First-principles data

hexagonal RbMgSb (space group No. 194) | the study of doping limits (r²SCAN, against HSE06's band edges) | n-type doping limit below the conduction-band bottom: -0.60 eV
trigonal Ta<sub>7</sub>S<sub>12</sub> (space group No. 162) | r²SCAN+rVV10 (remark: the magnetic order is undecided) | net moment: 0.00 μB per atom